DFT results

With r2SCAN, we obtain for a Ge_Ta (q = 0) center (6-fold site) in Ta3Ti3Ge4 (No. 5) (30-atom simulation cell, with respect to the elemental phases) a defect formation energy of 3.41 eV.
Calculations on a Bi_Mg (q = 0) center in BiMg2Na3O6 (No. 12) (36-atom simulation cell, with respect to the elemental phases) with r2SCAN yield a defect formation energy of 5.88 eV.
With LDA, we obtain for a V_C (q = 0) center (next to 3 Si and 1 Sn) in SnSi5C2Ge4 (No. 1) (24-atom simulation cell, with respect to the elemental phases) (remark: doubtful: it includes the strain energy of another functional's geometry) a defect formation energy of -2.07 eV.
With HSE06, we obtain for a N_i (q = 0) center in Ti4P3 (No. 220) (phosphorus-rich, 28 atoms/cell) (remark: doubtful: it includes the strain energy of another functional's geometry) a defect formation energy of 1.25 eV.
Calculations on a neutral Sn-on-Si antisite (site 4 of 6) in Sn2Si6C7Ge (Cm) (32-atom cell, from the pure elements) with HSE06 (remark: doubtful: it includes the strain energy of another functional's geometry) yield a defect formation energy of 2.02 eV.
With r2SCAN, we obtain for a V_As (q = 0) center (site 2 of 2) in Y6As3TeS2 (No. 12) (36-atom simulation cell, with respect to the elemental phases) a defect formation energy of 4.30 eV.
Calculations on a V_B (q = 0) center (site 7 of 7) in B7P4AsSb2 (No. 8) (42-atom simulation cell, with respect to the elemental phases) with MS1 (remark: doubtful: it includes the strain energy of another functional's geometry) yield a defect formation energy of 2.14 eV.
With LDA, we obtain for a V_Pb (q = 0) center (site 2 of 4) in Pb7S5Se2 (No. 2) (28-atom simulation cell, with respect to the elemental phases) (remark: doubtful: it includes the strain energy of another functional's geometry) a defect formation energy of 2.75 eV.